compound	space group	case	functional	isotropic ¹⁷O hyperfine coupling a [MHz]	axial ¹⁷O hyperfine coupling b (A∥ = a + 2b) [MHz]	net spin on the atom (in its Voronoi cell) [electrons]
monoclinic HfO2	P21/c	La on Hf's site next to interstitial Li, charge +1, spin 1/2, about C1 symmetry, nucleus: O with 3 Hf at 2.03 to 2.13 Å, 2.74 Å from the atom with the most spin	DD-PBE0 on HSE06 geometries	-4.06	-4.17	0.022